Calculated properties

Crystal; Symmetry; Theory; Average Al-site bond length (12 nearest neighbors) [Å]
monoclinic Al3Cu7; Cm; GGA-PBEsol; 2.660